Simulation summary

We ran HSE06 on r²SCAN geometries on a Zn atom (bonded to 5 O; 3.99 Å from the defect) at an O vacancy (charge 0; the missing O was bonded to 2 In, 1 Ga and 1 Zn; nearest metals Ga at 1.6 Å, Zn at 1.7 Å, In at 2.5 Å, In at 3.2 Å and Ga at 3.8 Å) in low-density a-InGaZnO4 (ρ = 5.24 g/cm³) (remark: such values missed their lab check; a learned potential made the glass) and found that its electric quadrupole interaction constant C_Q(⁶⁷Zn) is 7.6 MHz.